r2SCAN+rVV10 shifted to the HSE06 gap gives C12H26N8O10Pt in P-1 a refractive index at 589 nm (at 41° from b) of 1.61, a refractive index at 589 nm (at 26° from c) of 1.77 and a refractive index at 589 nm (at 25° from a) of 1.84. r2SCAN + SOC predicts that ordered Mg0.25Cd0.5Zn0.25O in Imma has a valence spin splitting of 0.00 meV, a valence spin splitting coefficient α of 0.00 eV Å, a conduction spin splitting of 0.00 meV and a conduction spin splitting coefficient α of 0.00 eV Å. r2SCAN+rVV10 gives C17H15ClO2S in P-1 an energy above hull of 207 meV/atom, a cohesive energy of 5.00 eV/atom and a density of 1.46 g/cm³. DFT (r2SCAN) predicts that PtU2S4 in Fdd2 has an other spins edge below the valence band top of 0.56 eV and an other spins edge above the conduction band bottom of 0.85 eV. DFT (r2SCAN) predicts that LaRhP in P63/mmc has an elastic constant (C11) of 194 GPa, an elastic constant (C12) of 131 GPa, an elastic constant (C13) of 74.4 GPa, an elastic constant (C33) of 159 GPa and an elastic constant (C44) of 33.4 GPa. DFT (r2SCAN) predicts that Co3Be2Ge in P-3m1 has a permittivity at 633 nm (ε1) of -2.3 and a permittivity at 633 nm (ε2) of 21. DFT (r2SCAN) gives Ti3PN in Cmcm a colour CIELAB (L*) of 79, a colour CIELAB (a*) of 0.00, a colour CIELAB (b*) of 6 and a colour CIELAB (C*) of 6. r2SCAN+U predicts that Ti2O3 in Immm has an electron mass (along b) of 1.4 m_e, an electron mass (along a) of 3.3 m_e and an electron mass (along c) of 3.6 m_e.